Calculated properties

formula & method & remark & segregation energy, E_seg, with respect to the most stable bulk site in Cu (negative for attraction) [eV] \\
\hline
Cl diffusing along the Σ11 (113)[1-10] STGB of fcc Cu & r2SCAN & this method missed its lab check & -0.50 \\